formula, symmetry, theory, harmonic mean of the directional hole effective masses [m_0], median optical transition energy [eV]
CuBSSe, Cc, TASK, 0.453, 6.343